Simulation summary

We ran r²SCAN+rVV10 on the reaction Hf-N + NH3 → Hf-NH2 + H-N of one molecule with one Hf-N bond in vitreous Hf2Si2O5N2 (at one 2 Å bond picked as typical, with the attacked Hf bonded to 5 O and 1 N, and the leaving N to 2 Si and 1 Hf at angles of 100° and 139° to the bond, before the molecule comes) (remark: a learned potential made the glass) and found that its Bader charge of the attacked Hf is 2.53 e and its Bader charge of the leaving N is -2.10 e. We ran r²SCAN+rVV10 on the reaction Hf-O + H2O → Hf-OH + H-O of one molecule with one Hf-O bond in amorphous HfO2 (at one 2.2 Å bond picked as typical, with the attacked Hf bonded to 6 O, and the leaving O to 4 Hf at angles of 99°, 102° and 105° to the bond, before the molecule comes) (remark: a learned potential made the glass) and found that its Bader charge of the attacked Hf is 2.64 e and its Bader charge of the leaving O is -1.34 e.